Computed values

Task: estimate the DFT-r2SCAN result for ScV2Ge (Cmcm).
Answer: volume 16.2 Å³ per atom

Task: estimate the DFT-r2SCAN result for Cu<sub>4</sub>ZrO<sub>4</sub> (copper zirconium oxide) (P-1).
Answer: volume 13.0 Å³ per atom

Task: estimate the DFT-r2SCAN result for BaFe<sub>2</sub>GeSe<sub>6</sub> (P-1).
Answer: volume 28.2 Å³ per atom

Task: estimate the r2SCAN+rVV10 result for Cs<sub>2</sub>BaSnTe<sub>4</sub> (cesium barium tin telluride) (I-42m).
Answer: volume 42.5 Å³ per atom